Computed values

r2SCAN+rVV10 predicts that C₆H₄PbS₂ (P2₁/c, monoclinic) has an electron band mass of 0.64 m_0.

DFT (r2SCAN) predicts that SrPdAuSn2 (P4/nmm) has a volume of 24 A^3/atom.

r2SCAN+rVV10 gives C₁₀H₁₄B₂CdCl₄N₂O₄ (P1̄, triclinic) an electric field gradient Vzz at B of 2.99 ×10²¹ V/m², a quadrupole asymmetry parameter for boron of 0.27, a size of the B NMR quadrupolar coupling CQ of 2.94 MHz and a highest B NQR frequency of 1.49 MHz.

DFT (r2SCAN) gives alpha-elemental tin a wavelength of the dip in R(λ) of 580 nm and a reflectance at the dip of 41 %.